Simulation summary

- V3Mo5 in P4/mmm, at 4 GPa: HSE12s+SOC calculated band gap 0.00 eV
- SnV in R-3m: PBEsol+DMFT calculated band gap 0.00 eV
- AlRhRuTi in F-43m: PBEsol calculated band gap 0.00 eV
- In2SiGeO6 in P31m: WC calculated band gap 1.55 eV
- Al2Ga2Te3Se3 in Cm: r2SCAN+rVV10 calculated band gap 1.40 eV
- AlSe2 in P-1: optB86b-vdW calculated band gap 0.86 eV
- D022 VPd3 in I4/mmm: PBEsol+DMFT calculated band gap 0.00 eV
- ZnCaGe in Cmcm: HSEsol calculated band gap 0.00 eV
- V2CoHfGe2 in I4mm: LDA calculated band gap 0.00 eV
- CaInSCl in R3m: DD-PBE0 calculated band gap 3.39 eV
- BeHgZnS3 in Imm2, +1.5% biaxial strain in the (100) plane, other dimensions held: ωB97X calculated band gap 6.99 eV
- chalcopyrite copper indium sulfide in I-42d, at 3 GPa: PBEsol (remark: doubtful: the gap is so narrow that the bands may be crossed or inverted) calculated band gap 0.12 eV [lab value: CuInS2 (tetragonal, I-42d) at ambient pressure: band gap = 1.5 eV (direct)]
- BiCsS2 in R-3m: r2SCAN calculated band gap 1.57 eV [lab value: BiCsS2 (β, CsSbS2 type, P21/c): band gap = 1.43 eV]
- V2NbS6 in R-3: rVV10 calculated band gap 0.00 eV
- Mn2Sr2OSe2F2 in I4/mmm, at 12 GPa: HSE06 calculated band gap 1.91 eV
- GaPdZrLi in F-43m: PBE0 calculated band gap 1.75 eV
- BaCuAs2 in Cmcm, -1% biaxial strain in the (001) plane: HSE12 calculated band gap 0.00 eV
- Ni2Pt7 in P-31m: HSE06 calculated band gap 0.00 eV
- Co2TiGe in Fm-3m, on the lattice of TiCo2Si: MS1 calculated band gap 0.00 eV
- Cu2RhBa in R3m: LDA calculated band gap 0.00 eV
- Sn3Ge2Si in I-4m2: LDA calculated band gap 0.00 eV
- anhydrite (CaSO4) in Cmcm, -1.6% uniaxial strain along [100]: HSE06 calculated band gap 8.14 eV
- L12 trinickel aluminide, +1.6% biaxial strain in the (001) plane, other dimensions held: MS0 calculated band gap 0.00 eV [lab value: unstrained Ni3Al (Cu3Au type, Pm-3m): band gap = 0 eV (a metal, no gap)]
- RhYH6 in R-3m: r2SCAN calculated band gap 1.46 eV